Simulation summary

At the r²SCAN+rVV10 level, RbRuS2 (C2/c) shows a distance between the nearest ruthenium and sulfur atoms of 2.25 Å and a distance between the nearest rubidium and sulfur atoms of 3.37 Å.
According to r²SCAN+rVV10, C22H18CuLu2N2O18 (P-1) has a distance between the nearest hydrogen and oxygen atoms of 0.98 Å, a distance between the nearest hydrogen and carbon atoms of 1.08 Å, a distance between the nearest carbon and oxygen atoms of 1.24 Å, a distance between the nearest nitrogen and carbon atoms of 1.33 Å, a shortest C–C distance of 1.38 Å and a distance between the nearest nitrogen and copper atoms of 1.94 Å.